rhombohedral Sc₄MgAgIn₂ in R3̄m, no. 166 | r2SCAN meta-GGA | ε″ (interband, 3 eV): 9.3 | ε″ (interband, 5 eV): 7.8
YNb6Sn6 in Immm | r2SCAN meta-GGA | ε″ (interband, 3 eV): 16 | ε″ (interband, 5 eV): 13
orthorhombic VIr₂Pt in Ama2, no. 40 | r2SCAN meta-GGA | ε″ (interband, 0.5 eV): 81 | ε″ (interband, 0.75 eV): 69 | ε″ (interband, 1 eV): 48 | ε″ (interband, 1.25 eV): 41 | ε″ (interband, 1.5 eV): 43 | ε″ (interband, 2 eV): 52
orthorhombic Rh₂SiSb in Pmc2₁, no. 26 | r2SCAN meta-GGA | ε″ (interband, 0.5 eV): 5.4 | ε″ (interband, 0.75 eV): 7.0 | ε″ (interband, 1 eV): 11 | ε″ (interband, 1.25 eV): 13 | ε″ (interband, 1.5 eV): 15 | ε″ (interband, 2 eV): 19
monoclinic Pd₃GaSb in P2₁/m, no. 11 | r2SCAN meta-GGA | ε″ (interband, 3 eV): 11 | ε″ (interband, 5 eV): 6.9
Cu3In in I4/mmm | r2SCAN meta-GGA | ε″ (interband, 3 eV): 11 | ε″ (interband, 5 eV): 6.8
rhombohedral CaLaTeSe in R3m, no. 160 | r²SCAN+rVV10 | ε″ (interband, 0.5 eV): 7.5 | ε″ (interband, 0.75 eV): 5.5 | ε″ (interband, 1 eV): 5.0 | ε″ (interband, 1.25 eV): 2.0 | ε″ (interband, 1.5 eV): 1.4 | ε″ (interband, 2 eV): 1.7
Mo2RuSi in Immm | r2SCAN meta-GGA | ε″ (interband, 0.5 eV): 22 | ε″ (interband, 0.75 eV): 19 | ε″ (interband, 1 eV): 22 | ε″ (interband, 1.25 eV): 19 | ε″ (interband, 1.5 eV): 22 | ε″ (interband, 2 eV): 30
tetragonal LaScAu₄ in P4/mmm, no. 123 | r2SCAN meta-GGA | ε″ (interband, 0.5 eV): 54 | ε″ (interband, 0.75 eV): 23 | ε″ (interband, 1 eV): 22 | ε″ (interband, 1.25 eV): 26 | ε″ (interband, 1.5 eV): 28 | ε″ (interband, 2 eV): 12
YRh2Al2 in P4/nmm | r2SCAN meta-GGA | ε″ (interband, 0.5 eV): 69 | ε″ (interband, 0.75 eV): 43 | ε″ (interband, 1 eV): 39 | ε″ (interband, 1.25 eV): 31 | ε″ (interband, 1.5 eV): 24 | ε″ (interband, 2 eV): 16
tetragonal ErRu₂Si₂ in I4/mmm, no. 139 | r2SCAN meta-GGA | ε″ (interband, 0.5 eV): 37 | ε″ (interband, 0.75 eV): 31 | ε″ (interband, 1 eV): 22 | ε″ (interband, 1.25 eV): 16 | ε″ (interband, 1.5 eV): 9.6 | ε″ (interband, 2 eV): 15
monoclinic NiSnSe₄ in C2/m, no. 12 | r²SCAN+rVV10 | ε″ (interband, 0.5 eV): 8.8 | ε″ (interband, 0.75 eV): 18 | ε″ (interband, 1 eV): 24 | ε″ (interband, 1.25 eV): 25 | ε″ (interband, 1.5 eV): 24 | ε″ (interband, 2 eV): 16
anti-rutile Ti₂N | r2SCAN meta-GGA | ε″ (interband, 0.5 eV): 30 | ε″ (interband, 0.75 eV): 30 | ε″ (interband, 1 eV): 26 | ε″ (interband, 1.25 eV): 20 | ε″ (interband, 1.5 eV): 17 | ε″ (interband, 2 eV): 19
trigonal Rh₂Au₃Zn₄ in P3̄m1, no. 164 | r2SCAN meta-GGA | ε″ (interband, 0.5 eV): 31 | ε″ (interband, 0.75 eV): 49 | ε″ (interband, 1 eV): 25 | ε″ (interband, 1.25 eV): 27 | ε″ (interband, 1.5 eV): 23 | ε″ (interband, 2 eV): 13
Ti4Mn3Cu in Pmmm | r2SCAN meta-GGA | ε″ (interband, 0.5 eV): 69 | ε″ (interband, 0.75 eV): 52 | ε″ (interband, 1 eV): 30 | ε″ (interband, 1.25 eV): 21 | ε″ (interband, 1.5 eV): 16 | ε″ (interband, 2 eV): 14
tetragonal Rh₅Zn₂Sn in I4/mmm, no. 139 | r2SCAN meta-GGA | ε″ (interband, 3 eV): 15 | ε″ (interband, 5 eV): 6.1
orthorhombic MgRuCuGa in Pmmm, no. 47 | r2SCAN meta-GGA | ε″ (interband, 0.5 eV): 27 | ε″ (interband, 0.75 eV): 31 | ε″ (interband, 1 eV): 26 | ε″ (interband, 1.25 eV): 22 | ε″ (interband, 1.5 eV): 16 | ε″ (interband, 2 eV): 8.5
tetragonal Ca₂Pt₇GaSi₃ in I4̄m2, no. 119 | r2SCAN meta-GGA | ε″ (interband, 0.5 eV): 31 | ε″ (interband, 0.75 eV): 29 | ε″ (interband, 1 eV): 34 | ε″ (interband, 1.25 eV): 30 | ε″ (interband, 1.5 eV): 29 | ε″ (interband, 2 eV): 26
cubic AgPd₂Se₄ in Fd3̄m, no. 227 | r2SCAN meta-GGA | ε″ (interband, 0.5 eV): 40 | ε″ (interband, 0.75 eV): 12 | ε″ (interband, 1 eV): 16 | ε″ (interband, 1.25 eV): 23 | ε″ (interband, 1.5 eV): 21 | ε″ (interband, 2 eV): 18
orthorhombic BaMg₁₀Al₂ in Fmmm, no. 69 | r2SCAN meta-GGA | ε″ (interband, 3 eV): 5.9 | ε″ (interband, 5 eV): 1.3
Co2AsTe2 in P63/mmc | r²SCAN+rVV10 | ε″ (interband, 3 eV): 14 | ε″ (interband, 5 eV): 8.9
orthorhombic TaCuGa in Amm2, no. 38 | r2SCAN meta-GGA | ε″ (interband, 3 eV): 14 | ε″ (interband, 5 eV): 12
orthorhombic Sr₂Pd₄Si₃ in Cmce, no. 64 | r2SCAN meta-GGA | ε″ (interband, 3 eV): 7.7 | ε″ (interband, 5 eV): 6.4
cubic MgHfCoPt in F4̄3m, no. 216 | r2SCAN meta-GGA | ε″ (interband, 0.5 eV): 58 | ε″ (interband, 0.75 eV): 19 | ε″ (interband, 1 eV): 14 | ε″ (interband, 1.25 eV): 14 | ε″ (interband, 1.5 eV): 19 | ε″ (interband, 2 eV): 18